DFT results

HSE06 hybrid DFT gives a dangling bond on an O atom bonded to one Si, near the interface between SiO2 and Si(001), model 2 (a-SiO2 side of interface 2, d = 3.8 Å) (remark: one site in one model; shallow levels aren't counted; its depth differs with its charge) a defect charge stable across the Si bandgap of -1 e.